hybrid DFT (HSE06) predicts that a neutral Zn-on-Mg antisite (site 1 of 2) in Mg2SnZnO4 in Pm (32-atom cell, from the pure elements) has an energy of formation of 2.34 eV.
DFT (r2SCAN) gives a neutral Si monovacancy (VSi) in Ta₂Si in Pnma (24-atom cell, Si-rich) an energy of formation of 3.60 eV.
r²SCAN+SOC predicts that a neutral C vacancy in Ti3Hf2C2N3 in R-3m (40-atom cell, from the pure elements) (remark: doubtful: it includes the strain energy of another functional's geometry) has an energy of formation of 1.67 eV.
DFT-PBEsol gives a neutral Au antisite on the Sc site (AuSc) in ScPtAu in I4mm (27-atom cell, from the pure elements) an energy of formation of 2.70 eV.
r²SCAN+D3(BJ) gives neutral interstitial S (Sᵢ) in HfSnPt₂S₈ in P1 (24-atom cell, from the pure elements) an energy of formation of 1.18 eV.
hybrid DFT (HSE06) predicts that a neutral Pd antisite on the Ga site (PdGa) in ZrPd₆Ga in P4/mmm (32-atom cell, from the pure elements) (remark: doubtful: it includes the strain energy of another functional's geometry) has an energy of formation of 2.58 eV.
hybrid DFT (HSE06) predicts that a neutral Ti-on-Sn antisite in Zr2TiSn in P4/mmm (32-atom cell, from the pure elements) (remark: doubtful: it includes the strain energy of another functional's geometry) has an energy of formation of 1.53 eV.
DFT (r2SCAN) gives a neutral Ni monovacancy (VNi) (site 1 of 2) in TaNi₆Ga in P6̄m2 (24-atom cell, from the pure elements) an energy of formation of 1.62 eV.
r²SCAN-L predicts that a neutral Ag antisite on the In site (AgIn) (8-fold site) in AgIn₃ in Pm3̄m (24-atom cell, In-rich) (remark: doubtful: it includes the strain energy of another functional's geometry) has an energy of formation of -0.28 eV.
hybrid DFT (HSE06) predicts that a neutral Cu antisite on the W site (CuW) (next to 4 Ag and 8 Al) in W₂Ag₂CuAl₃ in P4mm (32-atom cell, from the pure elements) (remark: doubtful: it includes the strain energy of another functional's geometry) has an energy of formation of -1.08 eV.
rev-vdW-DF2 predicts that a neutral C monovacancy (v_C) (next to 2 Nb, 3 Ta and 1 V) in Ta₃NbV₂C₃ in Cm (27-atom cell, from the pure elements) (remark: doubtful: it includes the strain energy of another functional's geometry) has an energy of formation of 2.83 eV.
rev-vdW-DF2 gives a neutral Mo vacancy in Nb3Mo in P4/mmm (32-atom cell, Mo-rich) (remark: doubtful: it includes the strain energy of another functional's geometry) an energy of formation of 3.14 eV.
DFT (LDA) predicts that a neutral Ge vacancy in BaGeP2 in I-42d (32-atom cell, from the pure elements) (remark: doubtful: it includes the strain energy of another functional's geometry) has an energy of formation of 2.79 eV.
DFT-PBEsol predicts that a neutral Nb monovacancy (VNb) (next to 8 Nb) in TiNb₃ in Fm3̄m (32-atom cell, Ti-rich) (remark: doubtful) has an energy of formation of 1.82 eV.
SevenNet-0 (machine-learned potential) predicts that a neutral Ta antisite on the Fe site (TaFe) in TaFe₂Ni₉ in P4/mmm (48-atom cell, from the pure elements) has an energy of formation of -1.47 eV.
DFT (r2SCAN) predicts that a neutral Ag antisite on the Al site (AgAl) (site 2 of 3) in Ag₄Al₃ in R3m (28-atom cell, Al-rich) has an energy of formation of 0.37 eV.
DFT (r2SCAN) gives neutral interstitial K (Kᵢ) in K₂ZnTe₂ in C2/c (30-atom cell, from the pure elements) an energy of formation of 1.10 eV.
DFT (LDA) gives a neutral Si monovacancy (VSi) in Ti₂PdSi₂ in P4/mbm (30-atom cell, from the pure elements) (remark: doubtful: it includes the strain energy of another functional's geometry) an energy of formation of 3.06 eV.
OFR2 gives a neutral Ge vacancy (site 3 of 4) in Ge4Bi3InTe10 in Pm (36-atom cell, from the pure elements) (remark: doubtful: it includes the strain energy of another functional's geometry) an energy of formation of 0.99 eV.
SCAN gives a neutral P monovacancy (VP) in MgBe₂P₂ in P3̄m1 (45-atom cell, from the pure elements) an energy of formation of 4.16 eV.
PET-OMAD-S (machine-learned potential) gives a neutral Hf-on-Ta antisite (site 2 of 3) in HfTa5C6 in P-3m1 (48-atom cell, from the pure elements) an energy of formation of -0.91 eV.
PET-MAD-S 1.6 (machine-learned potential) gives a neutral Al antisite on the Zn site (AlZn) (next to 3 Al and 9 Zn) in Zn₄Al₃ in P6₃/m (28-atom cell, Al-rich) an energy of formation of 0.25 eV.
DFT (r2SCAN) gives a neutral Pt monovacancy (v_Pt) (next to 8 Pt and 4 V) in VPt₆Pd in P4/mmm (32-atom cell, from the pure elements) an energy of formation of 1.10 eV.
DFT-PBEsol predicts that a neutral Ta antisite on the Ni site (TaNi) in Ta₃Ni₂ in I4/mmm (25-atom cell, Ta-rich) has an energy of formation of 1.03 eV.
PET-OMat-S (machine-learned potential) gives a neutral Ag-on-Au antisite (site 2 of 2) in Au6AgSn in P-6m2 (24-atom cell, from the pure elements) an energy of formation of -0.06 eV.
SevenNet-l3i5 (machine-learned potential) predicts that a neutral Ga antisite on the Al site (GaAl) (site 2 of 3) in Ga₂Al₃N₂P₃ in P1 (30-atom cell, from the pure elements) has an energy of formation of 0.86 eV.
DFT (r2SCAN) predicts that a neutral Pt monovacancy (VPt) (site 2 of 3) in Pt₅PdZn₂ in Pbam (32-atom cell, from the pure elements) has an energy of formation of 1.36 eV.
DFT (LDA) predicts that a neutral Sc monovacancy (VSc) in Sc₄BiSb₂ in I4̄2d (28-atom cell, from the pure elements) (remark: doubtful: it includes the strain energy of another functional's geometry) has an energy of formation of 1.53 eV.
r²SCAN+D3(BJ)-ATM+SOC gives neutral interstitial Li (Liᵢ) in LiAg₃I₄ in I4̄2m (32-atom cell, from the pure elements) (remark: doubtful: it includes the strain energy of another functional's geometry) an energy of formation of 0.51 eV.
hybrid DFT (HSE06) gives a neutral Au antisite on the As site (AuAs) in SrAuAs in P6̄m2 (24-atom cell, from the pure elements) (remark: doubtful: it includes the strain energy of another functional's geometry) an energy of formation of 1.31 eV.
MACE-MPA-0 (machine-learned potential) gives a neutral In monovacancy (VIn) (next to 12 Cu and 4 In) in HfCu₈In₃ in P3m1 (36-atom cell, from the pure elements) an energy of formation of 0.62 eV.
DFT-PBEsol predicts that a neutral Ga vacancy (site 5 of 8) in Ga8P5Sb3 in Pm (32-atom cell, from the pure elements) (remark: doubtful) has an energy of formation of 2.87 eV.